Calculated properties

[hybrid DFT (HSE06)] CsYbS2 in R-3m, (11-20) facet, 4.0 Å film: mean distance to the nearest neighbour = 2.814 Å, distance between the film's outermost nuclei = 2.877 Å, shortest distance between two atoms = 2.549 Å
[DFT (r2SCAN)] YFeIrSi2 in I-4m2, (100) surface, 6.0 Å film: mean distance to the nearest neighbour = 2.454 Å, distance between the film's outermost nuclei = 4.440 Å, shortest distance between two atoms = 2.295 Å
[hybrid DFT (HSE06)] Ti2SnO6 in P-31m, (10-10) facet, 13.0 Å film: mean distance to the nearest neighbour = 1.901 Å, distance between the film's outermost nuclei = 11.76 Å, shortest distance between two atoms = 1.816 Å
[DFT (r2SCAN)] LaYRuPd in F-43m, (110) facet, 9.9 Å film: mean distance to the nearest neighbour = 2.791 Å, distance between the film's outermost nuclei = 7.817 Å, shortest distance between two atoms = 2.556 Å
[DFT (r2SCAN)] Pt3Ag2 in I4/mmm, (110) surface, 3.9 Å film: mean distance to the nearest neighbour = 2.727 Å, distance between the film's outermost nuclei = 2.002 Å, shortest distance between two atoms = 2.670 Å
[DFT (PBEsol)] Na3ErCl6 in P21/c, (010) surface, 7.3 Å film: mean distance to the nearest neighbour = 2.622 Å, distance between the film's outermost nuclei = 6.852 Å, shortest distance between two atoms = 2.543 Å
[DFT (PBEsol)] CaZnAl, (100) film, about 9 Å thick (on the ordered crystal's own axes), with Mg for the outermost Al: mean distance to the nearest neighbour = 2.766 Å, height between the outermost atoms = 7.593 Å, distance from a replaced site to the nearest atom of the rest of the film = 2.671 Å
[HSE06+D3] Mo2S3Te in P2/m, atomically thin sheet, 3 layers: mean distance to the nearest neighbour = 2.431 Å, height between the outermost atoms = 16.56 Å, mean spacing of the layers = 6.549 Å
[r2SCAN+D3(BJ)] 1T-hafnium ditelluride in P-3m1, atomically thin sheet, 3 layers: mean distance to the nearest neighbour = 2.879 Å, height between the outermost atoms = 17.03 Å, mean spacing of the layers = 6.773 Å
[DFT (PBEsol)] Mn3Fe4 in R3m, (11-20) surface, 6.1 Å film (remark: not the ground state; doubtful): mean distance to the nearest neighbour = 2.391 Å, distance between the film's outermost nuclei = 4.876 Å, shortest distance between two atoms = 2.369 Å
[DFT (PBEsol)] MnHgTe2 in R-3m, (11-20) surface, 7.6 Å film: mean distance to the nearest neighbour = 2.712 Å, distance between the film's outermost nuclei = 6.124 Å, shortest distance between two atoms = 2.544 Å
[DFT (r2SCAN)] Cs2ZnSi in Cmcm, (010) facet, 7.8 Å film: mean distance to the nearest neighbour = 2.967 Å, distance between the film's outermost nuclei = 7.633 Å, shortest distance between two atoms = 2.333 Å
[DFT (r2SCAN)] Ti2Ru5Al3 in P2/m, (110) facet, 11.1 Å film: mean distance to the nearest neighbour = 2.519 Å, distance between the film's outermost nuclei = 10.18 Å, shortest distance between two atoms = 2.375 Å
[hybrid DFT (HSE06)] K3Na2I5 in Immm, (010) surface, 10.3 Å film: mean distance to the nearest neighbour = 3.355 Å, distance between the film's outermost nuclei = 7.194 Å, shortest distance between two atoms = 3.176 Å
[DFT (r2SCAN)] Nb5W4Mo in P4/mmm, (101) facet, 6.3 Å film: mean distance to the nearest neighbour = 2.649 Å, distance between the film's outermost nuclei = 5.294 Å, shortest distance between two atoms = 2.531 Å
[hybrid DFT (HSE06)] Ba2SnTe3 in C2/c, (001) facet, 9.0 Å film: mean distance to the nearest neighbour = 3.087 Å, distance between the film's outermost nuclei = 7.613 Å, shortest distance between two atoms = 2.924 Å